First-principles data

BEEF-vdW gives zincblende BaS an arithmetic mean of the Voigt and Reuss shear moduli of 4.04 GPa, an aggregate Young's modulus Y (VRH) of 11.55 GPa, a second-order elastic constant C11 of 28.87 GPa, a second-order elastic constant C12 of 25.71 GPa, a second-order elastic constant C44 of 7.44 GPa and a νH of 0.428.

vdW-DF3-opt2 gives Sr₂Cu(010) surface in C2/m, monoclinic (4.3 Å thick film) a theoretical electronic band gap of 0.00 eV.

MACE-MPA-0 (machine-learned potential) gives TaMoRuCo₄Rh in Amm2, orthorhombic a V/N of 12.8 Å^3/atom.

r2SCAN+rVV10 predicts that YScPd₂(110) surface in P4/mmm, tetragonal (9.5 Å thick film) (remark: doubtful) has a density of states N(E) averaged over approximately EF ± 0.2 eV of 0.631 states/eV per atom.

GGA-PBEsol gives MnPd₄Pt in C2/m, monoclinic (remark: not the ground state) a mixing enthalpy with respect to C2/m MnPt₅ and C2/m MnPd₅ of -16.33 meV atom⁻¹, a νH of 0.353, a speed of sound (longitudinal, polycrystalline) of 4.715 km/s, an aggregate shear-wave velocity VS of 2.249 km/s and a ΘD (elastic) of 309.0 K.

r²SCAN gives MnFe₂Ni₄Ga in Amm2, orthorhombic a ΔHf of -0.16 eV atom⁻¹.

HSE06 gives ordered Al₀.₂₅In₀.₅Ga₀.₂₅P₀.₇₅Sb₀.₂₅ in Pm, monoclinic an In–neighbour distance averaged over the 4 closest atoms of 2.584 Å and an Al–neighbour distance averaged over the 4 closest atoms of 2.484 Å.

HSE06 gives Ni₅Ga₂Si in I4/mmm, tetragonal a theoretical electronic band gap of 0.00 eV.

GGA-PBEsol predicts that the (10-10) surface of UPdSn in P63/mmc (8.5 Å film) has a total magnetic moment per atom of 0.90 μB per atom.

GGA-PBEsol predicts that the (10-10) surface of BaThSb2 in R-3m (9.3 Å film) has a mean nearest-neighbour (NN) spacing of 3.159 Å, a film thickness t from the outermost nuclear positions of 9.602 Å and a minimum interatomic distance of 2.986 Å.

SCAN gives ordered Mg₀.₂₅Cd₁.₇₅Si in P4̄3m, cubic a density of states N(E) averaged over approximately EF ± 0.4 eV of 0.183 states/eV per atom and a mixing enthalpy with respect to Fm3̄m Mg₂Si and Fm3̄m Cd₂Si of -7.412 meV atom⁻¹.

PET-OMat-S (machine-learned potential) gives LaRhSn₂(001) surface in Cmcm, orthorhombic (4.6 Å thick film) a surface formation energy of 0.79 J/m².